Calculated properties

When rhombohedral Bi2Te3 in #160 is calculated with HSE06+D3(BJ), the calculated smallest direct gap is 0.703 eV. Experiment gives Bi2Te3 (R-3m) a smallest direct gap of 0.18 eV.
When cubic Ca6ZrSe8 in #225 is calculated with DSH, the calculated smallest direct gap is 3.233 eV.
When MgPb2SnS4 in P2/m (+2.4% uniaxial strain along [100], other dimensions held) is calculated with hybrid DFT (HSE06), the calculated smallest direct gap is 0.315 eV.
When tetragonal Cs4InF5 in #79 is calculated with DD-PBE0, the calculated smallest direct gap is 6.465 eV.